MnAsSe4, neutral missing Mn atom (v_Mn) in a sheet, supercell of 36 atoms; r²SCAN; electronic DOS in a window of about ±0.4 eV centered on the Fermi energy: 0.431 states/eV per atom; spin polarisation near the Fermi level: 10.16 %; M_tot per cell: 10.99 μ_B; largest on-site spin moment: 3.174 μ_B
Sc4HfAl2 (R-3m), (0001) surface plane, t_film = 7.3 Å; MS1 (remark: doubtful: it includes the strain energy of another functional's geometry); surface energy per unit area: 1.21 J m-2
GaAl2PSb2 (Imm2), (100) surface, 4.2 Å film; N12-SX; calculated E_gap: 2.26 eV
Pd5AgSn3 (P6_3/mcm), neutral missing Sn atom (v_Sn), relative to the pure elements, supercell of 36 atoms; r²SCAN; E_form: 1.57 eV
VFe4AlSi2 (R-3m); r²SCAN (remark: doubtful); formation enthalpy: -0.38 eV atom⁻¹
ScCuOS (P4/nmm); r²SCAN-L; calculated smallest valence-to-conduction band gap at the same k-point: 1.806 eV
BaNiGa3 (I4mm), (100) surface plane, t_film = 4.4 Å; GGA-PBEsol; electronic DOS in a window of about ±0.2 eV centered on the Fermi energy: 0.848 states/eV per atom
Cs3RbNi2Bi4 (Amm2); r²SCAN; formation enthalpy: -0.33 eV atom⁻¹
BaSrPt2Sn6 (Amm2); MS-PBEl; formation enthalpy: -0.71 eV atom⁻¹
1T-HfTe2 (P-3m1); r²SCAN+D3(BJ); atomic volume: 30.8 Å³ per atom
KHS (Pmc2_1); TASK; median optical transition energy E_med: 11.26 eV
Ge5Si4C (Imm2); GGA-PBEsol; electronic DOS in a window of about ±0.4 eV centered on the Fermi energy: 0.100 states/eV per atom
TiAl7 (Fm-3m), neutral Ti vacancy, 32-atom cell, Ti-rich; HSE06 (remark: doubtful: it includes the strain energy of another functional's geometry); E_form: 1.16 eV
ordered GaTe0.5Se0.5 (C2/m), two-dimensional structure, 2L; r²SCAN+rVV10; cleavage energy E_cl: 0.25 J m-2
IrBiSe (P2_13); HSE06; calculated E_gap: 1.24 eV
Ca5As4P4 (C2/m); PET-OMAD-S (machine-learned potential); K_0: 49 GPa